{"formula": "pyrochlore lutetium titanate", "xc": "HSE06", "calculated E_gap [eV]": 4.15}